Simulation summary

bare RuAl(110), surface Ru atom (bonded to 6 Al and 4 Ru, and to Si of the adsorbate; level with the adsorbate-free surface's top heavy atom) beside intact adsorbed Si(OEt)4, coverage 1.00 per nm² by r2SCAN ΔSCF on r2SCAN+rVV10 geometries (remark: its lab check passed, but had no case like this; at best metastable, as a reacted form is lower) → core-level Ru 3d5/2 binding-energy shift (relative to the substrate's own line) 0.05 eV, initial-state part of the Ru 3d5/2 shift (relative to the substrate's own line) 0.07 eV, final-state (screening) part of the Ru 3d5/2 shift (relative to the substrate's own line) -0.02 eV